First-principles data

r²SCAN predicts that Ce1 S1 Se1 Y1 (space group No. 160) has an electrons per atom (filled shells, Ce 5d) of 2.1, an electrons per atom (filled shells, Ce 4f) of 1.3, a band centre from the Fermi level (filled shells, Ce 4f) of -0.50 eV, an electrons per atom (filled shells, Y 4d) of 2.1, an electrons per atom (filled shells, Se 4p) of 4.6 and a band centre from the Fermi level (filled shells, Se 4p) of -4.59 eV. r²SCAN gives Ca2Rh4CuAs3 (space group P-4m2) a formation energy of -0.77 eV/atom. r²SCAN+U gives Mo1 O6 Sc1 W1 (space group No. 163) a distance to the next valence band of its spin of 0.17 eV. r²SCAN gives Cs1 O8 P2 Pu1 (space group No. 147) a magnetic moment of 0.25 μB/atom.